Calculated properties

* tetragonal ZnCoSrP(101) slab [#129], 3.5 Å film: HSEsol (remark: doubtful: it includes the strain energy of another functional's geometry) specific surface energy 1.0 J/m2
* monoclinic AuLiS2(100) slab [#12], 10.1 Å film: BLYP (remark: doubtful: it includes the strain energy of another functional's geometry) specific surface energy 0.0 J/m2
* tetragonal Al4AgNi3(110) slab [#123], 6.1 Å film: DFT (PBEsol) specific surface energy 1.6 J/m2
* Zr2TiIr2In3 [Amm2], (010) surface, 19.3 Å film: MACE-MPA-0 (machine-learned potential) specific surface energy 1.6 J/m2